First-principles data

When V4Al3 [I4/mmm] is calculated with r²SCAN (remark: metallic, and in good metals electrons carry most of the heat), the electronic contribution to the thermal conductivity at 300 K (Wiedemann–Franz law) is 37 W/mK, the B/G is 1.57, the P-wave velocity V$_P$ is 7.70 km/s, the shear sound velocity is 4.52 km/s, the average speed of sound is 5.01 km/s, the Debye temperature is 616 K and the glass limit of κ$_{lat}$ is 1.6 W/mK. We ran r²SCAN on Rh3CuAl2 [P4/mmm] (remark: metallic, and in good metals electrons carry most of the heat) and found that its Wiedemann–Franz estimate of the electron thermal conductivity in PBEsol at 300 K is 83 W/mK, its B/G is 2.06, its P-wave velocity V$_P$ is 6.22 km/s, its shear sound velocity is 3.38 km/s, its average speed of sound is 3.77 km/s, its Debye temperature is 477 K and its glass limit of κ$_{lat}$ is 1.3 W/mK. We ran r²SCAN on Ti2ZnAl3 [Cmmm] (remark: metallic, and in good metals electrons carry most of the heat) and found that its electronic contribution to the thermal conductivity at 300 K (Wiedemann–Franz law) is 50 W/mK, its B/G is 1.34, its P-wave velocity V$_P$ is 7.34 km/s, its shear sound velocity is 4.49 km/s, its average speed of sound is 4.96 km/s, its Debye temperature is 592 K and its glass limit of κ$_{lat}$ is 1.5 W/mK. We ran r²SCAN on orthorhombic Ti$_3$Rh [Cmcm] (remark: metallic, and in good metals electrons carry most of the heat) and found that its electronic contribution to the thermal conductivity at 300 K (Wiedemann–Franz law) is 17 W/mK, its B/G is 2.42, its P-wave velocity V$_P$ is 5.94 km/s, its shear sound velocity is 3.07 km/s, its average speed of sound is 3.44 km/s, its Debye temperature is 408 K and its glass limit of κ$_{lat}$ is 1.1 W/mK. When tetragonal Sc$_4$RuIr$_3$ [I4/mmm] is calculated with r²SCAN (remark: metallic, and in good metals electrons carry most of the heat), the electronic contribution to the thermal conductivity at 300 K (Wiedemann–Franz law) is 230 W/mK, the B/G is 2.03, the P-wave velocity V$_P$ is 5.17 km/s, the shear sound velocity is 2.82 km/s, the average speed of sound is 3.14 km/s, the Debye temperature is 368 K and the glass limit of κ$_{lat}$ is 0.93 W/mK. We ran r²SCAN on TiRu5Si4 [P4/mmm] (remark: metallic, and in good metals electrons carry most of the heat) and found that its electronic contribution to the thermal conductivity at 300 K (Wiedemann–Franz law) is 63 W/mK, its B/G is 2.45, its P-wave velocity V$_P$ is 6.92 km/s, its shear sound velocity is 3.56 km/s, its average speed of sound is 3.99 km/s, its Debye temperature is 508 K and its glass limit of κ$_{lat}$ is 1.4 W/mK. When hexagonal SrPdAs [P6$_3$/mmc] is calculated with r²SCAN (remark: metallic, and in good metals electrons carry most of the heat), the electronic contribution to the thermal conductivity at 300 K (Wiedemann–Franz law) is 23 W/mK, the B/G is 2.31, the P-wave velocity V$_P$ is 4.23 km/s, the shear sound velocity is 2.22 km/s, the average speed of sound is 2.48 km/s, the Debye temperature is 257 K and the glass limit of κ$_{lat}$ is 0.58 W/mK. When HfTi3Cu2 [P4mm] is calculated with r²SCAN (remark: metallic, and in good metals electrons carry most of the heat), the electronic contribution to the thermal conductivity at 300 K (Wiedemann–Franz law) is 20 W/mK, the B/G is 2.21, the P-wave velocity V$_P$ is 5.21 km/s, the shear sound velocity is 2.76 km/s, the average speed of sound is 3.09 km/s, the Debye temperature is 365 K and the glass limit of κ$_{lat}$ is 0.94 W/mK. When orthorhombic SrCa$_2$Zn$_2$ [Cmmm] is calculated with r²SCAN (remark: metallic, and in good metals electrons carry most of the heat), the Wiedemann–Franz estimate of the electron thermal conductivity in PBEsol at 300 K is 31 W/mK, the B/G is 1.84, the P-wave velocity V$_P$ is 3.75 km/s, the shear sound velocity is 2.11 km/s, the average speed of sound is 2.34 km/s, the Debye temperature is 220 K and the glass limit of κ$_{lat}$ is 0.44 W/mK. When cubic Sc$_6$Ga$_2$N [Fm$\bar{3}$m] is calculated with r²SCAN (remark: metallic, and in good metals electrons carry most of the heat), the electronic contribution to the thermal conductivity at 300 K (Wiedemann–Franz law) is 9.8 W/mK, the B/G is 1.80, the P-wave velocity V$_P$ is 5.98 km/s, the shear sound velocity is 3.38 km/s, the average speed of sound is 3.76 km/s, the Debye temperature is 421 K and the glass limit of κ$_{lat}$ is 1.0 W/mK. When orthorhombic Co$_3$Ir [Imm2] is calculated with r²SCAN (remark: metallic, and in good metals electrons carry most of the heat), the Wiedemann–Franz estimate of the electron thermal conductivity in PBEsol at 300 K is 43 W/mK, the B/G is 2.36, the P-wave velocity V$_P$ is 5.34 km/s, the shear sound velocity is 2.78 km/s, the average speed of sound is 3.11 km/s, the Debye temperature is 407 K and the glass limit of κ$_{lat}$ is 1.2 W/mK. When orthorhombic Ti$_3$GeC [Cmcm] is calculated with r²SCAN (remark: metallic, and in good metals electrons carry most of the heat), the Wiedemann–Franz estimate of the electron thermal conductivity in PBEsol at 300 K is 28 W/mK, the B/G is 1.58, the P-wave velocity V$_P$ is 7.50 km/s, the shear sound velocity is 4.39 km/s, the average speed of sound is 4.87 km/s, the Debye temperature is 604 K and the glass limit of κ$_{lat}$ is 1.6 W/mK. We ran r²SCAN on TiIrSi [Pnma] (remark: metallic, and in good metals electrons carry most of the heat) and found that its electronic contribution to the thermal conductivity at 300 K (Wiedemann–Franz law) is 4.7 W/mK, its B/G is 2.02, its P-wave velocity V$_P$ is 6.04 km/s, its shear sound velocity is 3.30 km/s, its average speed of sound is 3.68 km/s, its Debye temperature is 450 K and its glass limit of κ$_{lat}$ is 1.2 W/mK. When TaAl [Cmmm] is calculated with r²SCAN (remark: metallic, and in good metals electrons carry most of the heat), the electronic contribution to the thermal conductivity at 300 K (Wiedemann–Franz law) is 78 W/mK, the B/G is 2.48, the P-wave velocity V$_P$ is 4.96 km/s, the shear sound velocity is 2.54 km/s, the average speed of sound is 2.85 km/s, the Debye temperature is 332 K and the glass limit of κ$_{lat}$ is 0.86 W/mK. We ran r²SCAN on NiAs-type nickel polonide (remark: metallic, and in good metals electrons carry most of the heat) and found that its electronic contribution to the thermal conductivity at 300 K (Wiedemann–Franz law) is 53 W/mK, its B/G is 2.89, its P-wave velocity V$_P$ is 3.56 km/s, its shear sound velocity is 1.73 km/s, its average speed of sound is 1.95 km/s, its Debye temperature is 213 K and its glass limit of κ$_{lat}$ is 0.53 W/mK. When YHg [Pm-3m] is calculated with r²SCAN (remark: metallic, and in good metals electrons carry most of the heat), the electronic contribution to the thermal conductivity at 300 K (Wiedemann–Franz law) is 23 W/mK, the B/G is 2.38, the P-wave velocity V$_P$ is 3.48 km/s, the shear sound velocity is 1.81 km/s, the average speed of sound is 2.02 km/s, the Debye temperature is 205 K and the glass limit of κ$_{lat}$ is 0.46 W/mK.